Crystal, System, Method, Remark, Result
Al on Hf's site in a stack of amorphous HfO2 and amorphous SiO2 between TiN(001) electrodes with 1.7 more O per nm², "site 2.4 Å from the electrode's outer plane (interface 1, amorphous HfO2), 1 N + 6 O neighbours, 8.6×10¹³ /cm²", HSE06, one site in one model; a hybrid's energy for a metal is a doubtful reference; not checked against measurements, "defect formation energy with EF at the electrode's Fermi level, referenced to bulk fcc Al and hcp Hf 1.21 eV"
dissociative electron attachment to gas-phase BBr2(SH) producing BBr2⁻ and SH, -, B2GP-PLYP-D3(BJ)//ωB97X-D3(BJ), not checked against measurements, thermodynamic threshold energy at 0 K 2.91 eV